- PbSiC$_2$ [P$\bar{4}$m2, no. 115], Sb-on-Pb substitution (Sb$_\text{Pb}$), substituted fraction x = 1/8: PBEsol substitution energy -0.03 eV
- WTaO$_4$ [P$\bar{4}$2$_1$m, no. 113], F-on-O substitution (F$_\text{O}$) (next to 2 Ta and 1 W), substituted fraction x = 1/16: r2SCAN+rVV10 substitution energy 0.27 eV
- NiIn$_2$ [I4/mcm, no. 140], Co-on-Ni substitution (Co$_\text{Ni}$), substituted fraction x = 1/8: TPSS (remark: doubtful: it includes the strain energy of another functional's geometry) substitution energy 0.49 eV
- Al$_2$PAs [P3m1, no. 156], Zn-on-Al substitution (Zn$_\text{Al}$) (next to 3 As and 1 P), substituted fraction x = 1/18: MACE-MPA-0 (machine-learned potential) substitution energy 1.15 eV
- NaAgSc$_2$Te$_2$Se$_2$ [P4/mmm, no. 123], Zn-on-Ag substitution (Zn$_\text{Ag}$), substituted fraction x = 1/4: PET-OMat-S (machine-learned potential) substitution energy -0.43 eV
- In$_2$GaSb$_3$ [P3m1, no. 156], Si-on-In substitution (Si$_\text{In}$) (site 1 of 2), substituted fraction x = 1/8: PET-OMat-S (machine-learned potential) substitution energy 0.92 eV
- ZrN [P6$_3$/mmc, no. 194], B-on-N substitution (B$_\text{N}$), 1-in-18 doping, with +0.8% equibiaxial strain parallel to (0001): LAK (remark: doubtful: it includes the strain energy of another functional's geometry) substitution energy 3.08 eV
- HfZrGe$_2$O$_8$ [I$\bar{4}$, no. 82], N-on-O substitution (N$_\text{O}$) (site 1 of 2), substituted fraction x = 1/16: PBEsol substitution energy 4.81 eV
- LuAl$_3$O$_6$ [R3, no. 146], Hg-on-Al substitution (Hg$_\text{Al}$) (site 1 of 3), substituted fraction x = 1/12: r2SCAN (remark: doubtful: it includes the strain energy of another functional's geometry) substitution energy 9.53 eV
- 3C-SiC [F$\bar{4}$3m, no. 216], As-on-C substitution (As$_\text{C}$), substituted fraction x = 1/27: PBEsol substitution energy 3.43 eV
- NaYS2 [R-3m], Mg substituting for Na, 1 in 7: PET-MAD-S 1.6 (machine-learned potential) substitution energy 0.55 eV
- AgAl$_3$ [C2/m, no. 12], Au-on-Ag substitution (Au$_\text{Ag}$), substituted fraction x = 1/9: LDA (remark: doubtful: it includes the strain energy of another functional's geometry) substitution energy -0.48 eV
- Mo$_4$Se$_4$TeS$_3$ [Cm, no. 8], Br-on-Se substitution (Br$_\text{Se}$) (site 1 of 4), substituted fraction x = 1/8: PET-OMat-S+D3(BJ) (machine-learned potential) substitution energy 0.50 eV
- ZnGeN$_2$ [R3m, no. 160], C-on-N substitution (C$_\text{N}$) (next to 3 Ge and 1 Zn), substituted fraction x = 1/14: PBE+D3 (remark: doubtful: it includes the strain energy of another functional's geometry) substitution energy 1.56 eV
- SnGe$_3$ [P$\bar{3}$m1, no. 164], In-on-Ge substitution (In$_\text{Ge}$) (site 2 of 3), substituted fraction x = 1/24: r2SCAN substitution energy 0.56 eV
- InGa3Se3S [P3m1], Sn substituting for In, 1 in 4: PET-MAD-S 1.6+D3(BJ) (machine-learned potential) substitution energy 0.95 eV
- Si$_4$Ge$_3$C [R3m, no. 160], Sb-on-Si substitution (Sb$_\text{Si}$) (site 2 of 2), 1-in-16 doping, with +3% equibiaxial strain parallel to (111): PBEsol substitution energy 0.68 eV
- Ga$_3$AlN$_4$ [P3m1, no. 156], C-on-N substitution (C$_\text{N}$) (site 1 of 4), substituted fraction x = 1/16: PBE+D3(BJ) (remark: doubtful: it includes the strain energy of another functional's geometry) substitution energy 3.84 eV
- In5AlP2As4 [Pm], Te substituting for As (site 2 of 4), 1 in 8: LDA (remark: doubtful: it includes the strain energy of another functional's geometry) substitution energy 0.64 eV
- rocksalt PbS, Te-on-S substitution (Te$_\text{S}$), substituted fraction x = 1/16: SevenNet-0 (machine-learned potential) substitution energy 0.53 eV
- In$_3$Ga$_2$AlN$_6$ [Cm, no. 8], Hg-on-Ga substitution (Hg$_\text{Ga}$) (site 1 of 2), substituted fraction x = 1/6: BLYP+D3 (remark: doubtful: it includes the strain energy of another functional's geometry) substitution energy 3.79 eV
- antifluorite Li$_2$Se, I-on-Se substitution (I$_\text{Se}$), substituted fraction x = 1/16: r2SCAN+D4 substitution energy 2.51 eV
- beta-Si3N4 [P63/m], S substituting for N (site 1 of 2), 1 in 24: PBE (remark: doubtful: it includes the strain energy of another functional's geometry) substitution energy 5.57 eV
- Mn$_4$Al$_{11}$ [P$\bar{1}$, no. 2], Mo-on-Mn substitution (Mo$_\text{Mn}$) (site 1 of 2), substituted fraction x = 1/8: LDA (remark: doubtful: it includes the strain energy of another functional's geometry) substitution energy 0.48 eV
- Ge3SSeTe [P3m1], In substituting for Ge (next to 3 S and 3 Se), 1 in 12: MACE-MPA-0 (machine-learned potential) substitution energy -0.38 eV
- Cu [Fm$\bar{3}$m, no. 225], substitutional Mn (Mn$_\text{Cu}$), substituted fraction x = 1/27: optB88-vdW (remark: doubtful: it includes the strain energy of another functional's geometry) substitution energy 0.50 eV
- theta-CuGa$_2$, Pt-on-Cu substitution (Pt$_\text{Cu}$), substituted fraction x = 1/8: PET-OMat-S (machine-learned potential) substitution energy -1.27 eV
- hcp Mg [P6$_3$/mmc, no. 194], substitutional Li (Li$_\text{Mg}$), substituted fraction x = 1/36: SCAN (remark: doubtful: it includes the strain energy of another functional's geometry) substitution energy -0.12 eV
- MgZn$_3$O$_4$ [P3m1, no. 156], N-on-O substitution (N$_\text{O}$) (site 4 of 4), substituted fraction x = 1/16: PBEsol substitution energy 4.39 eV
- NiCuAl [I4mm, no. 107], Ga-on-Al substitution (Ga$_\text{Al}$), substituted fraction x = 1/9: PW91 (remark: doubtful: it includes the strain energy of another functional's geometry) substitution energy 0.63 eV
- rocksalt NbC [Fm$\bar{3}$m, no. 225], vanadium-on-Nb substitution, substituted fraction x = 1/16: PBEsol substitution energy 0.64 eV
- CdZn$_2$O$_3$ [P3m1, no. 156], Ga-on-Zn substitution (Ga$_\text{Zn}$) (site 1 of 2), substituted fraction x = 1/8: MACE-MPA-0 (machine-learned potential) substitution energy -0.90 eV